argutite (GeO₂), defect pair of a missing Ge atom and a H interstitial defect, charge -2, spin 1/2, about Cs symmetry, nucleus: O with 2 Ge at 1.78 Å, 2.79 Å from the atom with the most spin, mean of 2 alike
functional: DFT-HSE06
remark: the sign means little, as η is near 1
¹⁷O quadrupolar coupling constant CQ: -6.75 MHz
electric field gradient asymmetry parameter: 0.95

3C-SiC (F4̄3m, #216), O at the C position, charge state +2, free-carrier scattering neglected, defect concentration 1 × 10²⁰ cm⁻³
functional: HSE06 (partly with r2SCAN force constants) + T-matrix and Boltzmann transport
remark: the same calculation in r2SCAN missed its lab check on dopants that give free carriers; may not be converged in the phonon mesh
phonon thermal conductivity at room temperature with the defect's mass mismatch but unchanged force constants: 534 W/(m·K)

clean Si(111)-2×2 with adatoms, band of the Si-Si stretch of SiH2 bonded to C and Si (mixed with the motion of the slab's own bonds; one mode per cell) at the reacting site after the step SiH3CH3(g) → SiH2CH3* + H* (at an adatom and the nearest rest atom (bare Si and bare Si)), supercell cross-section 1.5 nm²
functional: r2SCAN+rVV10
remark: not checked against measurements; this method's intensities are noisy on Si and Ge, and weak ones by twofold or more; the product may have lower forms
per-cell infrared absorption intensity for light polarized normal to the surface: 0.0 km/mol

α-cristobalite SiO2(101) with 4.9 single silanols per nm², etch step (*O)3SiF + SF4(g) → (*O)2SiF2 + *OSF3 (SF4 breaking the Si-O back bond), 1.63 nm² cell
functional: r2SCAN+rVV10
HOMO level of the slab before the etch step (E_vac = 0): -8.21 eV
lowest unoccupied orbital energy of the initial slab on the absolute vacuum scale: -1.53 eV
change in outward dipole moment per cell from the initial surface to the transition state: 0.08 e Å

gaseous AlMe2(OSiH3)⁺, doublet, cation of: dimethyl(siloxo)aluminium
functional: ωB97X-D3(BJ)
highest Hirshfeld spin population on one methyl ligand: 0.69
Hirshfeld spin population on the siloxo ligand: 0.03

dissociation of adsorbed CH₃C(CH₂)CH₃ into adsorbed CH₃C(CH₂)CH₂ and H on Cu(111)
functional: rev-vdW-DF2
remark: this method missed its lab check
activation energy from the adsorbed reactant: 1.12 eV
transition-state energy referenced to the vapour-phase reactant: 0.61 eV

a 3-atom Rh cluster on monolayer MoS2, lowest form found, unreacted with the surface
functional: r2SCAN+rVV10
remark: this method missed its lab check; rests on an intact structure that is metastable against reacting with the surface
Eb = [n E_adatom/slab − E_cluster/slab − (n − 1) E_slab]/n: 0.54 eV
binding energy of one atom to the rest of the adsorbed cluster, relative to an isolated adatom (positive if bound): 0.94 eV
E/atom above the bulk metal: 2.28 eV
average binding energy per atom of the supported cluster, free-atom reference (positive = bound): 3.51 eV

InGaZnO₄ quenched into the amorphous state at 270 K ps⁻¹, O atom (bonded to 3 In at 2.01 to 2.08 Å), quenched structure 2, no defects
functional: HSE06 on r2SCAN geometries
remark: such values missed their lab check; a learned potential made the glass
C_Q(¹⁷O): 5.91 MHz

wurtzite-type CoO(0001) surface with a bridging OH coverage of 5.7 nm⁻² (model of the native oxide of Co), MoCl5 adsorbed on a full inhibitor layer of acetic acid (bound by AcOH + OH* → C2H3O2* + H2O; 5.7 per nm²), less one molecule per cell,, simulation cell cross-section 1.40 nm²
functional: HSE06-D3(BJ)//r2SCAN+rVV10
remark: not checked against measurements; it binds more strongly between the inhibitors
ΔE_ads for the molecularly adsorbed state (negative = stable): -0.78 eV

a-In–Ga–Zn–O with cation ratio In:Ga:Zn = 4:2:3, H atom (neighbours Zn at 1.72 Å (which has 4 O), In at 2.38 Å (5 O); nearest O at 2.33 and 2.63 Å) with the most spin in its sphere at interstitial H (charge 0; as H on metal; nearest metals Zn at 1.7 Å, In at 2.4 Å, Zn at 3.0 Å, In at 3.2 Å and Zn at 3.2 Å)
functional: LAK on r2SCAN geometries
remark: a learned potential made the glass; the structure isn't a minimum in HSE06; this form is never the stable one in HSE06
isotropic ¹H HFCC: 838 MHz
smallest-magnitude principal value of the ¹H hyperfine tensor: 836 MHz
¹H hyperfine coupling tensor principal component (intermediate in magnitude): 837 MHz
principal value of A(¹H) with the largest magnitude: 841 MHz

cubic GaP, As at the P position, 1e20 neutral defects per cm³ at 300 K, in the relaxation time approximation
functional: r2SCAN + T-matrix and Boltzmann transport
remark: this method missed its lab check
phonon frequency at 50% thermal conductivity accumulation: 1.8 THz
Λph at 50% cumulative κph: 650 nm

single Y atom on freestanding pristine monolayer 1T-PtS₂
functional: r2SCAN+rVV10
remark: not checked against measurements
permeation barrier across the sheet, referenced to the lowest-energy site: 2.98 eV

a-Si₃N₄ with 4.3 NH₂/nm² and 4.3 NH/nm², reaction [C2H3O2]* + WCl5 → Cl* + [C2H3O2]WCl4 at a full inhibitor layer of acetic acid (bound by AcOH + NH2* → C2H3O2* + NH3; 4.3 per nm²), less one molecule per cell,, simulation cell cross-section 1.16 nm²
functional: rev-vdW-DF2//r2SCAN+rVV10
remark: not checked against measurements; its edge-sharing tetrahedra may be unusually reactive; one patch of a glass that a learned potential made; the slab has a lower form
ETS relative to the separated reactants: 0.79 eV
activation barrier from the adsorbed state: 1.90 eV
energy change of reaction from isolated reactants to adsorbed products: -0.48 eV
E(separated products) − E(separated reactants): -0.24 eV

Ru(dmbd)(CO)3 adsorbed on Ru/Si-terminated CsCl-type RuSi(110), dmbd: 2,3-dimethylbutadiene
functional: r2SCAN+rVV10//rev-vdW-DF2
remark: the same calculation in rev-vdW-DF2 missed its lab check on binding energies
ΔG of adsorption at 200 °C and a pressure of 10 Pa, harmonic adsorbate model: 0.34 eV
ΔG of adsorption at 300 °C and a pressure of 10 Pa, harmonic adsorbate model: 0.62 eV
ΔG of adsorption at 400 °C and a pressure of 10 Pa, harmonic adsorbate model: 0.89 eV

Dy-doped tetragonal (P42/nmc) HfO₂ with Dy on 6.25% of cation sites and compensating vacancies on 1.56% of O sites, 0 GPa, Hf₃₀Dy₂O₆₃ quasirandom supercell, single configuration
functional: HSE06 on r2SCAN+rVV10 geometries
remark: not checked against measurements; 4f levels left out
highest occupied state relative to that of the ferroelectric Pca2_1 phase (anion alignment): -0.10 eV
conduction-band-minimum shift from the polar Pca21 phase's value, anion-aligned: 1.08 eV

the gas-phase reaction Pd(Me-amd)2 + H2O → Pd(OH)(Me-amd) + HMe-amd, Me-amd: N,N'-dimethylacetamidinato
functional: ωB97M(2)//PBE0-D3(BJ)
remark: not checked against measurements; the saddle lies below the separated products; the barrier from the reactants' complex may be much higher
ΔH^‡ at 298 K for one step, referenced to isolated reactants: 41.5 kJ/mol

complex formation step C₃H₄N₂ + [Cr(H₂O)₆]³⁺ ⇌ [Cr(C₃H₄N₂)(H₂O)₅]³⁺ + H₂O in aqueous medium, ligand, in any protonation state: imidazole
functional: PBE0-D3(BJ)/SMD//B3LYP-D4 with 12 explicit outer waters
remark: the same calculation in ωB97M-V/SMD missed its lab check; the method's mean absolute error on like measurements is 2.2 log units
log10 of the stability constant at 25 °C: 5.3

θ-Al₂O₃ (C2/m, #12), H interstitial defect, most favourable atomic arrangement for each defect charge
functional: DFT-r2SCAN
remark: not checked against measurements
lowest of the three principal elastic dipole components, charge -1, Fermi level pinned to the VBM (positive = lattice dilation): 2.2 eV
median eigenvalue of Pij for q = -1 and EF = Ev (positive = lattice expansion): 6.8 eV
P1 in the -1 charge state for EF = Ev (elastic dipole principal values ordered P1 ≥ P2 ≥ P3, positive for dilatation of the crystal): 12.5 eV

anatase TiO2 with 2 Al for Ti and 2 Sb for Ti in 8 formula units, lowest arrangement found, stress-free, space group C2/m, the ideal anatase cell's axes a ≤ b
functional: DFT-PBEsol
remark: not checked against measurements
length of lattice vector a: 3.751 Å
b: 3.798 Å
cell length c: 9.655 Å
V/f.u.: 34.38 Å^3
largest deviation of α, β or γ from 90°: 0.1 °

monoclinic (P21/c) HfO2 with Gd on 6.25% of the cation sites, Ce on 3.12% of the cation sites and compensating vacancies on 1.56% of the O sites, stress-free, one quasi-random Hf29Gd2CeO63 cell
functional: r2SCAN+rVV10
remark: not checked against measurements
direction-averaged optical permittivity: 4.63

threefold-coordinated C atom (Si_3≡C•) near the interface of SiO₂ on polar 4H-SiC faces, 0.9 Å from the SiO₂/4H-SiC(0001̄) C-face interface (interface 2), on the 4H-SiC side
functional: HISS
remark: one site in one model; the same calculation in HSE06 failed its lab check
effective correlation energy U for defect charge q = 0: 2.39 eV

intermetallic CuAl₂ (I4/mcm, #140), Rh diffusing by the vacancy mechanism, substituting for Al, as a complex with a vacant Al site
functional: DFT-r2SCAN
Bader charge on Rh at the saddle point: -1.84 e
local magnetic moment on Rh in the transition state: 0.0 Bohr magnetons
relaxation volume at the saddle point: -11.2 Å^3
d_min(Rh-Al) at the TS: 2.39 Å
d_min(Rh-Cu) at the TS: 2.51 Å

layer-ordered wurtzite AlN with Y on 16.7% of cation sites, filling one basal plane after the next adjacent one, zero stress, Al₄₀Y₈N₄₈ supercell, homogeneous polarization switching via the layered hexagonal phase
functional: r2SCAN+rVV10
ferroelectric polarization Ps along c, half of the total reversal 2P_s: 125.1 μC/cm2
mean anion–cation relative displacement: 1.240 Å
Z* of an anion averaged over its travel: -2.90 e

gas-phase dissociation MeCH=NH → HCNH + CH3, parent molecule: ethanimine
functional: PBE0-D3(BJ)//ωB97X-D3(BJ)
remark: not checked against measurements
bond dissociation energy D_0: 3.77 eV